According to hybrid DFT (HSE06), V_Si with 3 H atoms added, near the interface of Si₄O₅N₂ on Si(001) (Si side of interface 1, d = 1.0 Å) (remark: one site in one model; not checked against measurements) has a binding energy (positive if bound) relative to 3 separate atoms of interstitial H 5.5 Å into the Si (Fermi level at the VBM of Si) of 4.11 eV, a binding energy (positive if bound) relative to 3 separate atoms of interstitial H 5.5 Å into the Si (Fermi level at mid-gap of Si) of 5.63 eV and a binding energy (positive if bound) relative to 3 separate atoms of interstitial H 5.5 Å into the Si (Fermi level at the CBM of Si) of 5.65 eV.